Computed values

When the etch step (*O)SiF3 + H2O(g) + H2O(g) → *OH + H2O(g) + SiF3(OH)(g) (H2O breaking the last Si-O back bond, with a second H2O as the proton's relay; once the site has reacted with 2 HF) on amorphous SiO₂ surface bearing 4.1 OH per square nanometer (at the Si that starts bonded to F at 1.56, F at 1.57, F at 1.57 and O at 1.60 Å, whose 1.60 Å bond breaks, 1.45 nm² cell) is calculated with RPBE//r²SCAN+rVV10 (remark: not checked against measurements; one patch of a glass that a learned potential made; one site of one small amorphous model; the surface is metastable, as it has a lower form), the pre-reaction coadsorption energy of the two molecules (negative values indicate binding) is -0.19 eV, the energy of the separated products relative to the separated reactants is -0.13 eV, the final-state energy relative to the separated reactants (products still adsorbed) is -0.07 eV and the energy cost of releasing both volatile products from the surface into the gas phase is -0.06 eV.
When the etch step *Hf + *OH + HF(g) + H2O(g) → *Hf-F + H2O(g) + H2O(g) (HF turning OH into H2O, with H2O as the proton's relay) on hydroxylated m-HfO₂(001) (7.6 bridging OH nm⁻²) (1.06 nm² cell) is calculated with RPBE//r²SCAN+rVV10 (remark: not checked against measurements), the ΔE_co-ads of the two molecules prior to reaction (negative means binding) is -0.52 eV, the net reaction energy including product desorption, relative to the separated reactants is -0.28 eV and the E(adsorbed products) − E(separated reactants) is -0.89 eV.
We ran rev-vdW-DF2//r²SCAN+rVV10 on the etch step *In + *PH + HF(g) + NH3(g) → *In-F + *PH-H + NH3(g) (HF splitting its H-F bond over In and PH, with NH3 as the proton's relay) on InP(100)-(2×2), ending in P dimers with one H each (1.39 nm² cell) (remark: not checked against measurements) and found that its ΔE_co-ads of the two molecules prior to reaction (negative means binding) is -1.14 eV, its net reaction energy including product desorption, relative to the separated reactants is -0.52 eV, its E(adsorbed products) − E(separated reactants) is -0.77 eV and its desorption energy of the volatile product is 0.25 eV.
When the etch step (*Ge)2(*GeH)Si(OH) + HF(g) + H2O(g) → (*Ge)2(*GeH)SiF + H2O(g) + H2O(g) (HF replacing OH, with H2O as the proton's relay) on OH/H-terminated Si₀.₅Ge₀.₅(100) (OH on Si and H on Ge in each dimer, alternating sides of the row) (at the Si that starts bonded to O at 1.66, Ge at 2.39, Ge at 2.39 and Ge at 2.46 Å, whose 1.66 Å bond breaks, 1.22 nm² cell) is calculated with r²SCAN+rVV10 (remark: not checked against measurements; one random arrangement of the alloy), the pre-reaction coadsorption energy of the two molecules (negative values indicate binding) is -1.32 eV, the energy of the separated products relative to the separated reactants is -0.38 eV, the final-state energy relative to the separated reactants (products still adsorbed) is -1.26 eV and the energy cost of releasing both volatile products from the surface into the gas phase is 0.88 eV.
We ran HSE06-D3(BJ)//r²SCAN+rVV10 on the etch step (*N)2(*NH)SiF + HF(g) + H2O(g) → (*N)(*NH)SiF2 + *NH + H2O(g) (HF breaking the Si-N back bond (to *N), with H2O as the proton's relay) on β-Si3N4(0001) with 6.0 OH and 6.0 NH per nm² (1.50 nm² cell) (remark: not checked against measurements; the surface is metastable, as it has a lower form) and found that its ΔE_co-ads of the two molecules prior to reaction (negative means binding) is -1.09 eV, its net reaction energy including product desorption, relative to the separated reactants is 0.06 eV, its ΔE (separated reactants → separated products, best site) is -0.12 eV and its E(adsorbed products) − E(separated reactants) is -0.43 eV.
We ran r²SCAN+rVV10 on the etch step (*Si)SiHCl2 + HF(g) + H2O(g) → *SiH + H2O(g) + SiHCl2F(g) (HF breaking the last Si-Si back bond, with H2O as the proton's relay) on hydrogen-terminated silicon (111) with one Si-H bond per top-layer atom (1.15 nm² cell) (remark: not checked against measurements) and found that its pre-reaction coadsorption energy of the two molecules (negative values indicate binding) is -0.83 eV, its energy of the separated products relative to the separated reactants is -1.13 eV, its final-state energy relative to the separated reactants (products still adsorbed) is -1.61 eV and its energy cost of releasing both volatile products from the surface into the gas phase is 0.47 eV.
We ran rev-vdW-DF2//r²SCAN+rVV10 on the etch step *GaCl2 + *N + HF(g) + HF(g) → *GaCl2-F + *N-H + HF(g) (HF splitting its H-F bond over GaCl2 and N, with a second HF as the proton's relay) on GaN(0001), with three Cl for every four top Ga atoms (1.05 nm² cell) (remark: not checked against measurements; the polar slab has an unscreened field) and found that its ΔE_co-ads of the two molecules prior to reaction (negative means binding) is -0.72 eV.
When the etch step (*Ge)3GeF + HF(g) + H2O(g) → (*Ge)2GeF2 + *GeH + H2O(g) (HF breaking the Ge-Ge back bond, with H2O as the proton's relay) on hydrogen-terminated germanium (111) with one Ge-H bond per top-layer atom (1.25 nm² cell) is calculated with r²SCAN+rVV10 (remark: not checked against measurements), the pre-reaction coadsorption energy of the two molecules (negative values indicate binding) is -0.98 eV, the energy of the separated products relative to the separated reactants is 0.24 eV, the final-state energy relative to the separated reactants (products still adsorbed) is -0.08 eV and the desorption energy E_des of the volatile product is 0.32 eV.
When the etch step *AlF + *NH + HF(g) + HF(g) → *AlF-F + *NH-H + HF(g) (HF splitting its H-F bond over AlF and NH, with a second HF as the proton's relay) on AlN(101̄0) with all outermost Al and N atoms singly capped by F and H respectively (0.93 nm² cell) is calculated with rev-vdW-DF2//r²SCAN+rVV10 (remark: not checked against measurements), the pre-reaction coadsorption energy of the two molecules (negative values indicate binding) is -0.90 eV, the energy of the separated products relative to the separated reactants is 1.29 eV, the overall reaction energy at the best site identified (reactants and products both separated) is 0.99 eV and the final-state energy relative to the separated reactants (products still adsorbed) is 0.73 eV.